Simulation summary

We ran PET-OMat-S (machine-learned potential) on neutral Va_P in rhombohedral ordered AlP0.25Sb0.75 [R3m] (32-atom cell, from the pure elements) and found that its formation energy E_f is 3.18 eV.
We ran DFT (r2SCAN) on neutral Mo_Te (next to 1 Mo and 2 W) in a sheet of MoS4Te2W2 (27-atom cell, from the pure elements) and found that its formation energy E_f is 3.83 eV.
When neutral Va_Ti in triclinic MgO3Ti [P-1] (30-atom cell, from the pure elements) is calculated with DFT (r2SCAN), the formation energy E_f is 15.82 eV.
When neutral Cd_Hg (site 1 of 2) in triclinic CdHgSe3Zn [P1] (24-atom cell, from the pure elements) is calculated with SevenNet-0 (machine-learned potential), the formation energy E_f is -0.86 eV.
We ran DFT-PBEsol on neutral Va_Al (site 3 of 3) in tetragonal Al6Ga2Sr [P4/mmm] (36-atom cell, from the pure elements) (remark: doubtful) and found that its formation energy E_f is 0.86 eV.
We ran BEEF-vdW on neutral Va_Zr in tetragonal CoFeZr4 [I422] (24-atom cell, from the pure elements) (remark: doubtful: it includes the strain energy of another functional's geometry) and found that its formation energy E_f is 2.83 eV.
We ran hybrid DFT (HSE06) on neutral Va_Ba (14-fold site) in orthorhombic Ba4Ni [Fdd2] (30-atom cell, Ni-rich) (remark: doubtful: it includes the strain energy of another functional's geometry) and found that its formation energy E_f is 1.72 eV.
When neutral Al_Nb in trigonal AlCNbW [P-3m1] (32-atom cell, from the pure elements) is calculated with DFT (r2SCAN), the formation energy E_f is 1.61 eV.